DFT results

orthorhombic CuZr intermetallic [#63] by PET-OMat-S (machine-learned potential) → average volume per atom 17.5 Å³ per atom